First-principles data

monoclinic Ge$_2$BiSbS$_5$ (#8), -1% strain applied along the [001] axis by PET-OMat-S (machine-learned potential) -> energy relative to the unstrained cell 1.019 meV/atom, uniaxial stress, positive in tension 0.687 GPa
GeSi5N8 (I-4), +3% biaxial strain in the (100) plane by optB88-vdW -> theoretical smallest direct gap 3.626 eV
orthorhombic CaSrAsI (#25) by PBEsol+D3(BJ) -> formation energy -1.18 eV per atom
CaPbHf2O6 (P4/mmm) by PW91 (remark: doubtful: it includes the strain energy of another functional's geometry) -> formation energy -2.87 eV per atom
tetragonal Ru$_2$SnPb$_3$O$_9$ (#123), (001)-plane biaxial strain: +1.5% by GGA-PBEsol -> density of states within about 0.4 eV of the Fermi level 0.367 states/eV per atom, spin polarisation near the Fermi level -10.94 %, largest spin moment on one atom 0.971 μB, energy relative to the unstrained cell 5.742 meV/atom, mean in-plane stress, positive in tension 4.942 GPa
trigonal Sn$_2$LaGe$_2$ (#164) by GGA-PBEsol -> density of states within about 0.2 eV of the Fermi level 0.573 states/eV per atom, Drude plasma energy (mean over directions) 5.012 eV, Drude plasma energy (in the basal plane) 5.272 eV, Drude plasma energy (along c) 4.447 eV, resistivity times mean free path, ρλ (mean over directions) 13.13 10⁻¹⁶ Ω m², resistivity times mean free path, ρλ (in the basal plane) 11.67 10⁻¹⁶ Ω m²
cubic LiNaSiH$_6$ (#216), +1% strain applied along the [111] axis by r²SCAN -> volume 9.5 Å³ per atom
cubic perovskite AlYO$_3$ by GGA-PBE (remark: doubtful) -> lowest optical phonon at the zone centre (negative if imaginary) -93.39 cm⁻¹
Fe12Pt3Pd (I4/mmm), +2% uniaxial strain along [001], other dimensions held by EAM (force field) -> energy relative to the unstrained cell 2.517 meV/atom, uniaxial stress, positive in tension 3.352 GPa
SbVSe$_4$, two-dimensional structure by GGA-PBE -> density of states within about 0.2 eV of the Fermi level 0.661 states/eV per atom, spin polarisation near the Fermi level 38.60 %, largest spin moment on one atom 1.136 μB
monoclinic InScO$_3$ (#9), lattice parameters set to ScBiO$_3$ values by GGA-PBEsol -> electron effective mass 0.35 electron masses
tetragonal VTi$_3$O$_8$ (#115), uniaxial strain ∥ [001]: +3%, transverse dimensions constant by LDA -> magnetic moment 0.08 μB per atom